Within PBEsol on HSE06 geometries, a P_{Al} center in alpha-Al2O3 (charge +1, spin 1/2, about C3 symmetry, nucleus: O with 4 Al at 1.85 to 1.97 Å, 4.88 Å from the atom with the most spin, mean of 3 alike) (remark: this charge is never the stable one) is found to have an isotropic ¹⁷O hyperfine coupling a of -4.88 MHz, an axial ¹⁷O hyperfine coupling b (A∥ = a + 2b) of -1.08 MHz, a quadrupole coupling eQVzz/h of ¹⁷O of 2.37 MHz and a net spin on the atom (in its Voronoi cell) of 0.007 electrons.